Computed values

- La,Ta-codoped polar orthorhombic Hf0.5Zr0.5O2 (Pca2₁) with 6.25% La and 6.25% Ta on the cation sites, (001) film at -2% biaxial strain, one quasi-random Hf14Zr14La2Ta2O64 cell, uniform polarization reversal through the tetragonal structure: r2SCAN+rVV10 (remark: not checked against measurements) ferroelectric switching energy barrier 41.6 meV per formula unit, reaction energy of polarization switching, E_final − E_initial, without dopant rearrangement -8.4 meV per formula unit, c-axis spontaneous polarization, half the polarization change on switching 56.9 μC cm⁻²
- wurtzite Al0.75Sc0.25N with Hf on 6.25% of the cation sites and compensating vacancies on 2.08% of the cation sites, (0001) film at -2% biaxial strain, one quasi-random Al32Sc12Hf3N48 cell, lowest unconstrained path found for polarization reversal in 48 formula units: DFT (PBEsol) (remark: not checked against measurements) ferroelectric switching energy barrier 67.5 meV per formula unit
- vacancy-compensated Gd-doped Pca2₁ HfO2, Gd on 6.25% of cation sites and vacancies on 1.56% of O sites, (111) film at +2% biaxial strain, one quasi-random Hf30Gd2O63 cell, uniform polarization reversal through the tetragonal structure: r2SCAN meta-GGA (remark: not checked against measurements; the tetragonal structure is no minimum here, so the path may pass by others) ferroelectric switching energy barrier 52.5 meV per formula unit, reaction energy of polarization switching, E_final − E_initial, without dopant rearrangement 18.3 meV per formula unit, c-axis spontaneous polarization, half the polarization change on switching 41.2 μC cm⁻²
- Mg-Si co-doped wurtzite Al0.75Sc0.25N with 8.33% Mg and 8.33% Si on the cation sites, stress-free, one quasi-random Al28Sc12Si4Mg4N48 cell, lowest unconstrained path found for polarization reversal in 48 formula units: DFT (PBEsol) (remark: not checked against measurements) ferroelectric switching energy barrier 61.4 meV per formula unit
- polar orthorhombic (Pca21) HfO2 with La on 6.25% of the cation sites and V on 6.25% of the cation sites, stress-free, one quasi-random Hf28La2V2O64 cell, uniform polarization reversal with oxygen crossing the cation planes, through Pbcm: HSE06 on r2SCAN+rVV10 geometries (remark: not checked against measurements) ferroelectric switching energy barrier 164.2 meV per formula unit
- wurtzite BeO with Zn on 4.17% of the cation sites, stress-free, one quasi-random Be46Zn2O48 cell, uniform polarization reversal through the layered hexagonal structure: DFT-LDA (remark: not checked against measurements) ferroelectric switching energy barrier 326.2 meV per formula unit, reaction energy of polarization switching, E_final − E_initial, without dopant rearrangement 0.0 meV per formula unit
- Sc,P-codoped polar orthorhombic Hf0.5Zr0.5O2 (Pca2₁) with 3.12% Sc and 3.12% P on the cation sites, stress-free, one quasi-random Hf15Zr15ScPO64 cell, uniform polarization reversal through the tetragonal structure: DFT (PBEsol) (remark: not checked against measurements; the tetragonal structure is distorted) ferroelectric switching energy barrier 47.0 meV per formula unit, reaction energy of polarization switching, E_final − E_initial, without dopant rearrangement -1.2 meV per formula unit, c-axis spontaneous polarization, half the polarization change on switching 48.6 μC cm⁻²
- wurtzite ZnO with Cd on 8.33% of the cation sites, (0001) film at +2% biaxial strain, one quasi-random Zn44Cd4O48 cell, uniform polarization reversal through the layered hexagonal structure: HSE06 on r2SCAN+rVV10 geometries (remark: not checked against measurements) ferroelectric switching energy barrier 185.6 meV per formula unit
- wurtzite ZnO:Al with 12.5% cation-site substitution and 6.25% of cation sites vacant for charge compensation, stress-free, one quasi-random Zn39Al6O48 cell, uniform polarization reversal through the layered hexagonal structure: r2SCAN meta-GGA (remark: not checked against measurements) ferroelectric switching energy barrier 70.9 meV per formula unit, reaction energy of polarization switching, E_final − E_initial, without dopant rearrangement -2.9 meV per formula unit
- wurtzite-phase Al0.75Sc0.25N in which phosphorus occupies 4.17% of the anion positions, stress-free, one quasi-random Al36Sc12P2N46 cell, lowest unconstrained path found for polarization reversal in 48 formula units: HSE06 on r2SCAN+rVV10 geometries (remark: not checked against measurements) ferroelectric switching energy barrier 74.7 meV per formula unit
- polar orthorhombic (Pca21) Hf0.75Zr0.25O2 with Mg on 6.25% of the cation sites and compensating vacancies on 3.12% of the O sites, stress-free, one quasi-random Hf23Zr7Mg2O62 cell, lowest unconstrained path found for polarization reversal in 32 formula units: DFT (PBEsol) (remark: not checked against measurements) ferroelectric switching energy barrier 30.2 meV per formula unit
- Mg-Mo co-doped wurtzite GaN with 25% Mg and 8.33% Mo on the cation sites, stress-free, one quasi-random Ga32Mg12Mo4N48 cell, uniform polarization reversal through the layered hexagonal structure: HSE06 on r2SCAN+rVV10 geometries (remark: not checked against measurements; an electronic state is unsure; a structure has almost no gap, so the k-mesh may be too coarse) ferroelectric switching energy barrier 267.8 meV per formula unit